## amorphous Al2O3 capacitor with Mo(110) electrodes and 6.2 excess O atoms per nm², Mo atom (bonded to 14 Mo at 2.68 to 3.24 Å; 4.4 Å into the electrode from the electrode's outer plane) in a stack
LAK ΔSCF on r²SCAN geometries results
remark: atoms' shifts narrowly missed their lab check; one small model of the interface; the stack has a lower, rebuilt form
Mo 3d5/2 CEBE (zero at EF, scale calibrated to one measured line): 228.12 eV
ΔBE (Mo 3d, vs. electrode-interior mean): 0.00 eV

## 4H-SiC(0001) surface with one OH bonded to each topmost Si atom, O atom (bonded to C and Hf; accepting an H bond from O; one of 4 alike) of intact adsorbed Hf(OMe)4, surface coverage 1.02 nm⁻²
r²SCAN+rVV10 results
remark: an idealized termination
d(O–C): 1.42 Å
d(O–Hf): 2.04 Å
hydrogen-bond distance to the H of the donor O–H group: 1.56 Å
perpendicular height above the outermost heavy atom of the adsorbate-free substrate: 1.9 Å